Calculated properties

* SrH4N2 [I41/amd], (001)-oriented surface, 5.5-Å-thick slab: optPBE-vdW electron affinity 2.2 eV
* Cs3YF6 [P-1], Cl substituting for F (site 1 of 3), 1 in 18: HSE06 hybrid DFT calculated widest gap near the Fermi level 7.088 eV, calculated gap between filled and empty levels 7.088 eV
* Nb2C [Pnma], (010) surface, 6.1 Å film: r2SCAN meta-GGA work function 3.4 eV
* cubic TiAl3, indium dopant on an aluminum site (In_Al), 1 out of 24: PET-MAD-S 1.6 (machine-learned potential) substitution energy 0.8 eV
* EuRhSi3 [I4mm], neutral missing europium atom (v_Eu), supercell of 25 atoms: r2SCAN meta-GGA density of states within about 0.4 eV of the Fermi level 0.968 states/eV per atom, spin polarisation near the Fermi level 60.80 %, net spin moment of the cell 26.7 μB, largest spin moment on one atom 6.359 μB
* ScIn2AlN4 [P2/m], Ge substituting for Al, 1 in 4: HSE06 hybrid DFT calculated widest gap near the Fermi level 0.828 eV, calculated gap between filled and empty levels 0.000 eV
* C40 CrSi2, yttrium dopant on a chromium site (Y_Cr), doped with 11.1% yttrium: PBE0 (remark: doubtful) calculated gap between filled and empty levels 0.000 eV, net spin moment of the cell 0.500 μB, largest spin moment on one atom 1.448 μB
* Sc4ZrCu5 [P4/mmm]: DFT (PBEsol) (remark: without LO-TO splitting) highest zone-center phonon 242 cm⁻¹